Calculated properties

At the r2SCAN+rVV10 level, the (10-1) surface of Tm(OH)2Cl (P21/m) (ending in O over H, from the bulk band edges) (remark: 4f levels left out) shows an IP of 6.71 eV.